DFT results

compound	space group	system	theory	remark	result
the reaction N2H4* → NH2NH* + H* on Mo(110) precovered with 4.5 N(CH3)2 per nm²	-	1.12 nm² cell	harmonic transition-state theory on r²SCAN+rVV10//rev-vdW-DF2	the same calculation in rev-vdW-DF2 missed its lab check on clean surfaces' barriers; the layer rearranges into a higher form than its reference, and a lower one may exist	decadic logarithm of the forward rate coefficient in s⁻¹ at 200 °C 9.5; decadic logarithm of the forward rate coefficient in s⁻¹ at 300 °C 9.9; decadic logarithm of the forward rate coefficient in s⁻¹ at 400 °C 10.3; log10 of the backward rate constant in site⁻¹ s⁻¹ at 300 °C and unit coverages -1.6
tetragonal-phase (P4mm) PbTiO3(001) with RuO2-terminated SrRuO3(001) top and bottom contacts shorted together	-	t = 17 cation planes, PbO termination, cubic SrRuO3 perovskite electrodes at the film's in-plane lattice constant, abrupt monodomain slab, complete Ca substitution of the film's top terminal cation plane, P away from the top	PBEsol on r²SCAN+rVV10 geometries	the same calculation in HSE06 missed its lab check; sensitive to spin; a band edge is near the Fermi level in r2SCAN+rVV10, so carriers may spill into the film	conduction-band offset from the electrode Fermi level (P away from the interface) 1.18 eV; n-type SBH (polarization into the interface) -0.08 eV; hole barrier Φh at the interface with negative bound polarization charge 0.44 eV; Φp (P pointing toward the interface) 1.70 eV
wurtzite indium nitride	P63mc, No. 186	tantalum incorporated on the indium sublattice, q = +2	DFT-PBEsol	from a small supercell, whose images affect the defect strongly; the host's gap nearly or wholly closes in this functional	Ta–N bond-stretching force constant (4 nearest N neighbours) 15.6 eV/Å²
pristine In0.5Ga0.5As(110)	-	surface As atom (bonded to Ga, and to O and Ru of the adsorbate; 1.5 Å above the adsorbate-free surface's top heavy atom) beside intact adsorbed RuO4, 0.69 nm⁻² coverage	HSE06 ΔSCF on r²SCAN+rVV10 geometries	its lab check passed, but had no case like this; the alloy is an ordered stand-in; a bond of the surface opens; less sure, as electrons probably drifted into a level that the hole pulls down	binding energy offset of the arsenic 3d5/2 photoemission peak from the substrate's own peak 1.52 eV
an N vacancy near the interface of SiO2 on GaN(1-100)	-	4.4 Å into the GaN from interface 1, at a site bonded to 4 Ga	DFT-HSE06	one site in one model	spin-only total magnetic moment of the supercell, charge state +3 0.00 μB; minimum gallium–gallium separation across the vacancy in the +3 charge state 3.88 angstrom
non-crystalline In–Ga–Zn oxide with [In]:[Ga]:[Zn] = 5:1:6	-	Zn atom (bonded to 4 O; 2.31 Å from the defect) at interstitial H (charge -1; as a hydroxyl; nearest metals Zn at 2.3 Å, Zn at 2.6 Å, In at 2.7 Å, In at 2.9 Å and In at 2.9 Å)	DFT-r2SCAN	not checked against measurements; a learned potential made the glass; it may ionize in a larger cell; metals trap two of the electrons, and in HSE06 such forms are almost never as stable as charge +1; includes a lasting rearrangement of the glass; without the cell's charged background, about 0.2 eV higher per unit of positive charge; with the core hole its sign may differ	initial-state ΔBE(Zn 1s) vs. the Zn mean in the defect-free film 0.03 eV; Zn 1s binding energy shift without final-state effects, relative to the same atom in the absence of the defect -0.21 eV
product complex of the gas-phase ligand exchange Mo(N(CH3)2)4 + AlH3 → MoH(N(CH3)2)3 + AlH2(N(CH3)2)	-	spin multiplicity 1	ωB97M-V//ωB97X-D3(BJ)	not checked against measurements	enthalpy change from the free reactants at 298 K -156.1 kJ mol⁻¹
bare β-Si3N4(10-10)	-	C atom (bonded to H and 2 C; one of 5 alike) of intact adsorbed aniline, coverage 0.76 per nm²	HSE06 ΔSCF on r²SCAN+rVV10 geometries	not checked against measurements; at best metastable, as a reacted form is lower; a bond of the surface opens; less sure, as electrons probably drifted into a level that the hole pulls down	carbon 1s core-level binding-energy shift relative to C bonded to H and 2 C in gaseous aniline, a mean over 5 such atoms 1.62 eV
bare TiO2(110) in the rutile structure	-	ordered monolayer of the thiol C6H6S (R-SH → RS* + H*, R = phenyl, H* on a surface anion)	r²SCAN+rVV10 on rev-vdW-DF2 geometries	this kind of calculation missed its lab check; sensitive to the slab's thickness; at one density or more, not every molecule is bonded to the surface; at one density or more, protons moved, so the layer isn't quite the equation's product	optimal packing density among 2.61, 3.49 and 5.23 (lowest energy per molecule) 2.61 molecules/nm²
InGaZnO4 (amorphous, 6.9 surface OH per nm²)	-	N atom (in C12H33HfN4; bonded to 2 C and Hf; one of 2 alike) of reacted Hf(NEtMe)4 (turned into C12H33HfN4 (with H from the slab, on Ga and O)), 0.43 nm⁻² coverage	r²SCAN on r²SCAN+rVV10 geometries	one small patch, and a learned potential made the glass; the surface is metastable, as it has a lower form; other products may be lower	Bader atomic charge q(N) in the electronic ground state -1.29 e; q_Bader(N) with the core hole (hole charge included) -1.20 e; increase in the adsorbate's Bader electron population with the core hole (an overestimate of the charge transfer) 0.17; max–min spread in initial-state N 1s chemical shifts among like atoms 0.07 eV
near-interface arsenic vacancy in the Al2O3/Ga-terminated GaAs(001) stack	-	d = 7.6 Å from interface 1 on the GaAs side, upper GaAs (001) face with cation termination contacting Al2O3, 4×Ga coordination	DFT-HSE06	one site in one model; a metastable level; the defect moves or rebonds away from this site; not converged with the cell's size; this method missed its lab check	-2/-3 trap level above the GaAs valence band edge 0.70 eV; thermodynamic transition level (-2/-3), energy below the conduction band edge of GaAs 0.55 eV; -2/-3 trap level above the valence band edge of amorphous Al2O3 3.42 eV; trap depth below the conduction band of amorphous Al2O3, -2/-3 transition 2.01 eV
gas-phase dissociative electron attachment e⁻ + SbH2(NHtBu) → SbH(NHtBu) + H⁻	-	-	ωB97M-V//ωB97X-D3(BJ)	not checked against measurements	reaction threshold energy from thermochemistry at 0 K 1.88 eV
amorphous In-Ga-Zn oxide (In:Ga:Zn = 3:1:1)	-	Zn atom (bonded to 4 O; 3.74 Å from the defect) at an O vacancy (charge +2; the missing O was bonded to 1 In and 2 Ga; nearest metals Ga at 2.1 Å, Ga at 2.2 Å, In at 2.8 Å, In at 3.4 Å and In at 3.5 Å)	HSE06 on r²SCAN geometries	such values missed their lab check; a learned potential made the glass	nuclear quadrupole coupling constant C_Q of ⁶⁷Zn -24.5 MHz
amorphous HfOF2	-	reaction HfI* + F* + SiI4(g) → HfI2* + SiFI3(g) at a top Hf atom (originally bonded to 6 F), 1.39 nm² cell	r²SCAN+rVV10	not checked against measurements; a state may be metastable; one site of one small amorphous model	energy of reaction for ligand uptake -0.16 eV
amorphous ternary oxide containing indium and gallium in a mole ratio of 1 to 2	-	Ga atom (bonded to 4 O; 3.68 Å from the defect) at an O vacancy with one H 3.4 Å away (charge +1; as H on metal; the missing O was bonded to 1 In and 3 Ga; the metals nearest to the vacant site are Ga at 1.8 Å, Ga at 2.0 Å, Ga at 2.2 Å, In at 2.7 Å and Ga at 3.3 Å)	DFT-r2SCAN	such values missed their lab check; a learned potential made the glass	⁷¹Ga quadrupolar coupling constant C_Q -16.8 MHz; quadrupolar asymmetry parameter ηQ 0.84
interstitial H near the interface of amorphous SiO2 on monolayer MoS2	-	0.4 Å into the monolayer MoS2 from interface 2, bonded to 1 O at charge +1, bonded to 1 S at charge -1	HSE06+D3(BJ)	one site in one model; its depth differs with its charge	spin-only total magnetic moment of the supercell, charge state +1 0.00 μB; H–O bond length, the shortest bond of the H atom, in charge state +1 0.995 angstrom; IAO charge of the H atom, charge state +1 0.43 e
the aqueous cleavage of the Si-O bond of SiF3-OSi(OH)3 (a cluster model of SiO2) by OH⁻	-	6 further explicit waters, etchant at 1 mol/L, associative path	ωB97M-V/C-PCM//B3LYP-D4	this method missed its lab check	free energy of adduct intermediate IM3 with respect to the isolated reactants at 25 °C -67.7 kJ mol⁻¹; Gibbs free energy change from the separated reactants to the fourth intermediate (an adduct) at 25 °C -24.1 kJ mol⁻¹; relative free energy ΔG of the adduct IM5 at 25 °C (separated reactants taken as zero) -47.8 kJ mol⁻¹; Gibbs energy ΔG of the post-reactive complex relative to the reactants at infinite separation (25 °C) -75.1 kJ mol⁻¹
ferroelectric Pca2_1 Hf0.5Zr0.5O2(001) film sandwiched between Mo(110) electrodes under short-circuit conditions	-	8 cation planes thick, ordered alloy, bcc Mo strained to the oxide's in-plane lattice, abrupt single-domain model, P relative to fluorite (cubic), top Mo electrode with its interface plane replaced by Pt, P toward the top interface	LDA on r²SCAN+rVV10 geometries	the same calculation in HSE06 missed its lab check; an electrode reconstructed	conduction-band offset from the electrode Fermi level (P away from the interface) 1.50 eV; n-type SBH (polarization into the interface) 2.80 eV; hole barrier Φh at the interface with negative bound polarization charge 2.54 eV; Φp (P pointing toward the interface) 1.24 eV
α-alumina	-	zinc incorporated on the aluminum sublattice next to a missing oxygen atom, most stable configuration of each charge state	DFT-HSE06	not checked against measurements	shift of the defect formation energy on -1.5% hydrostatic volume change, q = -1, Fermi level pinned at the valence band maximum 67 meV; shift of the defect formation energy on +1.5% hydrostatic volume change, q = -1, Fermi level pinned at the valence band maximum -76 meV; ΔE_form (-2% biaxial strain, (001) plane, q = -1, EF at VBM) 30 meV; ΔE_form (+2% biaxial strain, (001) plane, q = -1, EF at VBM) -307 meV; formation energy at -1% strain under [100] uniaxial stress relative to the unstrained crystal, charge state -1, energetically most favourable orientation, Fermi level at the valence band maximum -28 meV; formation energy at +1% strain under [100] uniaxial stress relative to the unstrained crystal, charge state -1, energetically most favourable orientation, Fermi level at the valence band maximum -83 meV
c-silicon	-	gold at a substitutional site next to gallium at a substitutional site, charge 0, spin 1, about C3v symmetry, nucleus: Si with 4 Si at 2.36 to 2.37 Å, 5.82 Å from the atom with the most spin, mean of 3 alike	r²SCAN on HSE06 geometries	the ground state is unsure; the isotropic part lacks core polarization	A_iso(²⁹Si) -6.62 MHz; axial component b of the ²⁹Si hyperfine tensor (A∥ = a + 2b) -1.45 MHz
SiF2N(CH3)2(ads) → N(CH3)2(ads) + SiF2(ads) on Mo/Si-terminated t-MoSi2(110)	-	-	r²SCAN+rVV10//rev-vdW-DF2	not checked against measurements	ΔEr (each adsorbed species calculated separately) 0.84 eV
hydroxylated α-cristobalite SiO2(101) with 4.9 single silanols per nm²	-	reaction O-Ni(acac)* + H2 → O-NiH* + Hacac (co-reactant's ligand exchange; following O-H* + Ni(acac)2 → O-Ni(acac)* + Hacac; the grafted Ni is bonded to one O and one OH of the surface), in-plane supercell area 1.63 nm²	transition-state theory on r²SCAN+rVV10	this method missed its lab check on barriers; the products lie above the transition state	lg(r/s⁻¹) per free surface site, gas → TS, 1 Torr, 100 °C -14.9; lg(r/s⁻¹) per free surface site, gas → TS, 1 Torr, 200 °C -11.0; lg(r/s⁻¹) per free surface site, gas → TS, 1 Torr, 300 °C -8.5; lg(r/s⁻¹) per free surface site, gas → TS, 1 Torr, 400 °C -6.7
zinc-blende GaP	F-43m	Ga on P's site, net spin 2 μB at charge 0 and 1 μB at charge -1	DFT-r2SCAN	the spin is unsure; such energies were too low in their lab check	vertical photoluminescence energy for electron capture at charge 0 1.00 eV; vertical absorption energy for exciting an electron from the defect at charge -1 to the conduction band 1.44 eV; vertical emission energy for recombination of a valence band hole with the defect in charge state -1 0.41 eV; vertical optical transition energy for hole ionization at q = 0 0.85 eV
bare TiN(100)	-	ordered monolayer of the carboxylic acid C13H23F3O2 (R-COOH → RCOO* + ½ H2, R = 12,12,12-trifluorododecyl), 3.74 molecules per nm², 1 per cell	BEEF-vdW on rev-vdW-DF2 geometries	not checked against measurements	energy change per molecule on reaction of the gas with the uncoated surface (negative if energy is released) -2.83 eV; bare-surface work function Φ0 3.15 eV